Computed values

At the PBEsol level, HfC in Fm-3m (on the lattice of TaC) shows a mean distance to the nearest neighbour of 2.222 Å and a mean distance from the Hf site to its 6 nearest neighbours of 2.222 Å.